- Ru(cyclo-CCHCHCHCH)(CH3)(CO)2(ads) on Ru(0001): r2SCAN+rVV10//rev-vdW-DF2 (remark: the same calculation in rev-vdW-DF2 missed its lab check) formation energy (against Ru(s), CH4(g), H2O(g) and H2(g)) 7.60 eV